{"formula": "VSi₂", "sg": "P6₂22", "case": "randomly placed interstitial O atoms, concentration of 5.8 per 100 lattice sites, magnetic moments initialized parallel", "xc": "DFT-PBEsol", "remark": "the interstitials may not be on their most stable site; not fully relaxed", "density [g/cm³]": 4.65, "volume dilatation referred to a perfect lattice of as many sites (uncertain by no less than 0.5 percentage points) [%]": 4.6}
{"formula": "HfO2", "sg": "Pca21", "case": "Si on Hf's site next to Zr on Hf's site, charge +1, spin 1/2, about C1 symmetry", "xc": "DD-PBE0 on HSE06 geometries", "remark": "the electron may be partly the host's own", "net spin magnetization summed over all Hf sites [electrons]": -0.01, "net spin magnetization summed over all O sites [electrons]": 1.02, "net spin magnetization summed over all Si sites [electrons]": -0.01, "net spin magnetization summed over all Zr sites [electrons]": 0.00}
{"formula": "amorphous Ga-Zn oxide (Ga:Zn = 1:2)", "case": "O atom (bonded to 3 Ga; 3.10 Å from the defect) at interstitial H (charge +1; as a hydroxyl; nearest metals Zn at 2.3 Å, Zn at 2.5 Å, Ga at 2.6 Å, Zn at 2.8 Å and Ga at 2.9 Å)", "xc": "LAK on r²SCAN geometries", "remark": "such values missed their lab check; a learned potential made the glass; includes a lasting rearrangement of the glass", "¹⁷O quadrupole coupling C_Q (eQV_zz/h) [MHz]": -3.56}
{"formula": "reaction Ru(acac)2(CO)2* → Ru(acac)(CO)2* + acac* on Ru(10-15) precovered with 1.2 acac per nm²", "case": "1.69 nm² cell, acac: acetylacetonate", "xc": "RPBE//rev-vdW-DF2", "remark": "DFT didn't follow the whole path; the reactant is unbound in this method, so this means little; the top lies below the separated reactants or products", "Ea from the adsorbed reactant [eV]": -0.33}
{"formula": "cubic Sc₂O₃", "sg": "Ia3̄", "case": "Ge interstitial defect, at the global minimum of its migration energy profile", "xc": "DFT-r2SCAN", "remark": "not checked against measurements", "Ω_rel at q = 0 [Å3]": 15.6}
{"formula": "gas-phase dissociative ionization e⁻ + MnCp(CO)(OH2) → Mn(CO)(OH2)⁺ + Cp + 2 e⁻", "xc": "ωB97M-V//ωB97X-D3(BJ)", "remark": "not checked against measurements; a ground state's spin is unsure", "thermochemical threshold Eth(0 K) [eV]": 8.87}
{"formula": "a single Pd adatom on TiN(111), with a full layer of NH in the places of the next N", "xc": "rev-vdW-DF2", "remark": "the same calculation in r2SCAN+rVV10 missed its lab check on metal adatoms; an idealized termination", "adatom adsorption energy E_ads (gas-phase atom as zero, negative if bound) [eV]": -1.308}
{"formula": "gallium vacancy near the heterointerface of pseudomorphic In₀.₅Ga₀.₅As grown on InP(001)", "case": "in In₀.₅Ga₀.₅As, 5.2 Å from interface 1, bonded to 4 As atoms", "xc": "DFT-HSE06", "remark": "one site in one model; shallow levels aren't counted; the defect moves or rebonds away from this site", "stable charge state across the In₀.₅Ga₀.₅As band gap [e]": 1}
{"formula": "C on O's site with added H near the interface of amorphous SiO2 on amorphous InGaZnO4 (model 2)", "case": "1.9 Å into the amorphous InGaZnO4 from interface 1", "xc": "DFT-HSE06", "remark": "one site in one model; the passivant doesn't stay bonded at the defect; its depth differs with its charge", "net spin magnetic moment in charge state +7 [μ_B]": 0.00}
{"formula": "acid hydrolysis of the Ge–Se bond in the GeSe cluster model GeH₂(OH)-SeGeH₃ by aqueous H₃O⁺", "case": "3 added explicit waters, c(etchant) = 1 mol/L, along the associative path", "xc": "ωB97M-V/SMD//B3LYP-D4", "remark": "this method missed its lab check; in ωB97M-V/SMD it lies below a neighboring minimum, so is no barrier from that side; probably too high, as the hydronium must stay beside the bond", "G(TS3, Ge-Se breaking + H transfer) − G(separated reactants) at 25 °C [kJ mol⁻¹]": 68.4}
{"formula": "unsupported 6-cation-layer HfO₂ (101) slab cleaved from the tetragonal P42/nmc phase", "case": "indexed on a 3.6 × 3.6 × 5.2 Å cell, with 2 H2O taken up on each face, doped with 2 Al for Hf and 1 O vacancy per 45 Å² cell, dopants in the outermost cation layer at the face with the lower vacuum level before doping", "xc": "r²SCAN on r²SCAN+rVV10 geometries", "remark": "not checked against measurements; includes the doped film's leaving its phase; sensitive to the arrangement of H", "doping-induced shift in the vacuum-level offset (high-E_vac side minus low-E_vac side, as assigned before doping) [eV]": 1.90}
{"formula": "wurtzite AlN", "sg": "P63mc", "case": "Ti on Al's site next to Zn on Al's site, charge -1, spin 1/2, about Cs symmetry, nucleus: N with 2 Al at 1.84 Å, 1 Ti at 1.90 Å and 1 Zn at 2.05 Å, 1.9 Å from the atom with the most spin", "xc": "PBEsol on HSE06 geometries", "a_iso(¹⁴N) [MHz]": -3.08, "¹⁴N anisotropic hyperfine constant b (A∥ = a + 2b) [MHz]": -0.39, "e²Qq/h (¹⁴N) [MHz]": -1.19, "N↑ − N↓ in the atom's Voronoi cell [electrons]": -0.008}
{"formula": "GaAs", "sg": "F-43m", "case": "Si on Ga's site at the Ga core of the Lomer edge dislocation, Burgers vector 1/2⟨110⟩, line along ⟨110⟩, glide plane (001), core structure: 5/7 ring, one defect per 16.0 Å of line", "xc": "DFT-r2SCAN", "remark": "this method missed its lab check in Si; includes the potential of a charged line, which depends on the cell; the crystal between the cell's cores is strongly sheared", "segregation energy to the dislocation with EF at VBM + 0.24 eV, sign chosen so that positive means attraction [eV]": 1.01, "segregation energy to the dislocation with EF at VBM + 0.37 eV, sign chosen so that positive means attraction [eV]": 1.01}
{"formula": "amorphous ternary oxide containing indium and zinc in a mole ratio of 1 to 3", "case": "O atom (bonded to 2 In and 2 Zn; 3.67 Å from the defect) at interstitial H (charge -1; as H on metal; nearest metals Zn at 1.6 Å, Zn at 1.7 Å, Zn at 2.7 Å, In at 2.9 Å and Zn at 3.2 Å)", "xc": "DFT-r2SCAN", "remark": "such values missed their lab check; a learned potential made the glass; usually not the lowest form at this charge; includes a lasting rearrangement of the glass", "¹⁷O quadrupole coupling C_Q (eQV_zz/h) [MHz]": 1.55, "electric field gradient asymmetry parameter": 0.22}
{"formula": "β-Si₃N₄", "sg": "P6₃/m", "case": "Ti-P pair (Ti_Si–P_Si), lowest-energy configuration for each charge state", "xc": "DFT-r2SCAN", "remark": "not checked against measurements", "V_rel (q = -2, EF = VBM) [Å3]": 11.5, "charge-state -2 relaxation volume, Fermi level pinned to the conduction band edge [Å3]": 6.8}
{"formula": "the gas-phase dissociation BMe2(CH2SiMe3) → BMe(CH2SiMe3) + CH3", "xc": "r²SCAN-D4//ωB97X-D3(BJ)", "remark": "not checked against measurements", "bond strength (BDE, 0 K) [eV]": 4.04}
{"formula": "a single Ti adatom at a close-packed step of Nb(110)", "xc": "transition-state theory on RPBE with PBEsol's prefactor", "remark": "the same calculation in r2SCAN+rVV10 missed its lab check on barriers; functionals disagree on its spin; the slab's magnetism may be an artefact", "per-path rate constant for adatom hopping on the terrace at 25 °C [s⁻¹]": 9.3e+09, "per-path rate constant for adatom hopping on the terrace at 100 °C [s⁻¹]": 2.6e+10}
{"formula": "amorphous Al2O3 on amorphous InGaZn4O7", "case": "O atom (bonded to 1 Al at 1.79 Å, 2 Zn at 1.93 to 1.97 Å and 1 Mg at 2.17 Å; bonded to the added Mg; 0.5 Å into the amorphous InGaZn4O7 from the interface) at Mg on Zn's site with added H (charge +1; 2.2 Å into the amorphous InGaZn4O7 from the interface) in a stack", "xc": "PBEsol ΔSCF on HSE06 geometries", "remark": "atoms' shifts narrowly missed their lab check; one small model of the interface", "core-level shift (CLS) of O 1s from its mean binding energy inside the pristine (defect-free) amorphous InGaZn₄O₇ [eV]": 0.78, "oxygen 1s chemical shift excluding final-state screening, referred to the average photoemission line inside the amorphous InGaZn₄O₇ film without the defect [eV]": 0.11, "ΔBE(O 1s), final-state component, w.r.t. avg. BE inside defect-free a-InGaZn₄O₇ [eV]": 0.67}
{"formula": "amorphous In-Ga oxide (In:Ga = 1:5)", "case": "Ga atom (bonded to 4 O; 3.76 Å from the defect) at an O vacancy holding two H (charge +2; as one H on metal and a hydroxyl; the missing O was bonded to 3 Ga; nearest metals Ga at 1.9 Å, Ga at 1.9 Å, Ga at 3.1 Å, Ga at 3.8 Å and Ga at 3.9 Å)", "xc": "DFT-r2SCAN", "remark": "not checked against measurements; a learned potential made the glass; without the cell's charged background, about 0.2 eV higher per unit of positive charge; with the core hole its sign may differ", "initial-state ΔBE(Ga 1s) vs. the Ga mean in the defect-free film [eV]": 0.60, "Ga 1s binding energy shift without final-state effects, relative to the same atom in the absence of the defect [eV]": 0.04}
{"formula": "rutile SnO₂", "sg": "P4₂/mnm", "case": "In-In pair (In_Sn–In_Sn), lowest-energy configuration for each charge state", "xc": "DD-r²SCAN", "remark": "the supercell may bias an open shell's anisotropy; not checked against measurements", "dE_f/dε for biaxial strain in the (001) plane, tension positive, q = 0 [meV/%]": -161, "lowest slope of formation energy vs. tensile strain among defect orientations, uniaxial stress along [100], charge 0 [meV/%]": -35, "strain derivative of the defect formation energy for uniaxial stress along [100] (tensile strain positive), charge state 0, maximum over defect orientations [meV/%]": -29}
{"formula": "HF-mediated Si–N bond cleavage in the Si(NH₂)₂(OH)-NHSiH₃ cluster model of SiN_x in water", "case": "6 added explicit waters, c(etchant) = 1 mol/L, along the associative path", "xc": "LC-ωPBE-D3(BJ)/SMD//B3LYP-D4", "remark": "this method missed its lab check; probably overstates the barrier, as another protonated group would leave first; ωB97M-V's Si-N barriers are far below those from measured etch rates", "largest free energy barrier at 25 °C measured from the reactants or any preceding minimum [kJ mol⁻¹]": 40.3, "log10 of the Eyring rate constant per bond (s⁻¹) at 25 °C and 1 M etchant": 5.7}
{"formula": "amorphous ternary oxide containing gallium and zinc in a mole ratio of 1 to 1", "case": "Zn atom (bonded to 4 O and 1 H; to 4 O without the defect; 2.11 Å from the defect) at interstitial H (charge -1; as H on metal; nearest metals Ga at 1.5 Å, Zn at 2.1 Å, Ga at 2.7 Å, Zn at 2.9 Å and Ga at 3.1 Å)", "xc": "DFT-r2SCAN", "remark": "not checked against measurements; a learned potential made the glass; usually not the lowest form at this charge; includes a lasting rearrangement of the glass; without the cell's charged background, about 0.2 eV higher per unit of positive charge; with the core hole its sign may differ", "initial-state ΔBE(Zn 1s) vs. the Zn mean in the defect-free film [eV]": 0.13, "Zn 1s binding energy shift without final-state effects, relative to the same atom in the absence of the defect [eV]": 0.20}
{"formula": "zinc-blende GaP", "sg": "F4̄3m", "case": "S replacing P, charge +1, atom: Ga with 3 P at 2.34 Å and 1 S at 2.45 Å, 2.5 Å from the defect", "xc": "r²SCAN ΔSCF", "remark": "such values missed their lab check, which had only other elements; one k-point can split like atoms by about 0.3 eV", "change in gallium 2p binding energy from its perfect-crystal value [eV]": 0.69, "initial-state Ga 2p binding-energy shift with respect to the pristine crystal [eV]": 0.62, "screening contribution to the Ga 2p binding-energy shift with respect to the pristine crystal [eV]": 0.07}
{"formula": "CaF2", "sg": "Fm-3m", "case": "interstitial H next to interstitial H, charge 0, D3d symmetry, local vibrational mode: the 2nd highest of 3, mainly a rattling of the whole H2 molecule, 2-fold degenerate", "xc": "RPBE at r²SCAN's lattice", "ν_harm [cm^-1]": 732}